Ca adatom on a free-standing 1H-TaS₂ monolayer containing a single top-layer S vacancy
functional: r2SCAN+rVV10 on rev-vdW-DF2 geometries
remark: not checked against measurements; noisy, as this method makes the sheet falsely magnetic
permeation barrier through the sheet from the upper side, relative to the adsorption site where the atom lands: 4.48 eV
energy barrier for penetration through the sheet from below, measured from the landing site: 4.49 eV

lone manganese adatom on suspended monolayer 1H-WS₂ with one oxygen dopant replacing an S atom of the upper face
functional: HSE06+rVV10 on r2SCAN+rVV10 geometries
remark: not checked against measurements; assumes that the spin changes freely
permeation barrier through the sheet from the upper side, relative to the adsorption site where the atom lands: 4.42 eV
energy barrier for penetration through the sheet from below, measured from the landing site: 3.96 eV

Zn adatom on a free-standing 1H-MoSe₂ monolayer containing a single top-layer Se vacancy
functional: HSE06+rVV10 on r2SCAN+rVV10 geometries
remark: not checked against measurements
permeation barrier through the sheet from the upper side, relative to the adsorption site where the atom lands: 3.96 eV
energy barrier for penetration through the sheet from below, measured from the landing site: 2.56 eV

one Au atom on free-standing monolayer 1H-WS2 with O in place of one S of the upper face
functional: HSE06+rVV10 on r2SCAN+rVV10 geometries
remark: not checked against measurements; a trap on the path costs more to leave
permeation barrier through the sheet from the upper side, relative to the adsorption site where the atom lands: 6.30 eV
energy barrier for penetration through the sheet from below, measured from the landing site: 6.51 eV

one Pt atom on free-standing graphene with a six-atom hole (one ring) whose 6 rim atoms each carry one H
functional: r2SCAN+rVV10
remark: not checked against measurements
energy barrier for passing through the monolayer from the landing site: 0.99 eV

one Mo atom on free-standing monolayer 1T-HfS2 with two S vacancies, one in each face and as close as they can be
functional: RPBE on r2SCAN+rVV10 geometries
remark: not checked against measurements; assumes that the spin changes freely
energy barrier for passing through the monolayer from the landing site: 1.57 eV

Y adatom on a free-standing 1H-WS₂ monolayer containing a single top-layer S vacancy
functional: r2SCAN+rVV10
remark: not checked against measurements
permeation barrier through the sheet from the upper side, relative to the adsorption site where the atom lands: 8.06 eV
energy barrier for penetration through the sheet from below, measured from the landing site: 5.19 eV

one Ga atom on free-standing graphene with a six-atom hole (one ring) whose 6 rim atoms are replaced by N
functional: HSE06+rVV10 on r2SCAN+rVV10 geometries
remark: not checked against measurements; leaving the opening costs more
energy barrier for passing through the monolayer from the landing site: 0.03 eV

one Cr atom on free-standing graphene with a four-atom vacancy (one C plus its three nearest neighbours removed) whose 6 rim atoms each carry one H
functional: rev-vdW-DF2 on r2SCAN+rVV10 geometries
remark: not checked against measurements; a lower path may be missing; may not be converged; leaving the opening costs more
energy barrier for passing through the monolayer from the landing site: 0.33 eV

one Mg atom on free-standing pristine monolayer GaS
functional: RPBE on r2SCAN+rVV10 geometries
remark: not checked against measurements
energy barrier for passing through the monolayer from the landing site: 2.14 eV

Bi adatom on substrate-free graphene with a 5/7-ring tilt grain boundary of misorientation 21.8°
functional: HSE06+rVV10 on r2SCAN+rVV10 geometries
remark: not checked against measurements; assumes that the spin changes freely
energy barrier for passing through the monolayer from the landing site: 10.74 eV

isolated Ag atom on unsupported graphene with a divacancy whose rim has 4 C sites occupied by N
functional: rev-vdW-DF2 on r2SCAN+rVV10 geometries
remark: not checked against measurements; leaving the opening costs more
energy barrier for passing through the monolayer from the landing site: 0.14 eV
out-of-plane migration barrier through the layer, starting at the deepest site: 0.15 eV

single-atom Co on a free-standing graphene monolayer with a C divacancy
functional: rev-vdW-DF2 on r2SCAN+rVV10 geometries
remark: not checked against measurements; leaving the opening costs more
energy barrier for passing through the monolayer from the landing site: 0.01 eV

one Al atom adsorbed on 2% biaxially tensile-strained free-standing pristine monolayer 1H-MoS₂
functional: rev-vdW-DF2 on r2SCAN+rVV10 geometries
remark: not checked against measurements
energy barrier for passing through the monolayer from the landing site: 3.09 eV

one Ir atom on free-standing pristine monolayer h-BN, at 2% biaxial tension
functional: RPBE on r2SCAN+rVV10 geometries
remark: not checked against measurements; assumes that the spin changes freely
energy barrier for passing through the monolayer from the landing site: 4.09 eV

one Ti atom adsorbed on 6% biaxially tensile-strained free-standing monolayer h-BN with a single B vacancy
functional: r2SCAN+rVV10
remark: not checked against measurements
energy barrier for passing through the monolayer from the landing site: 0.22 eV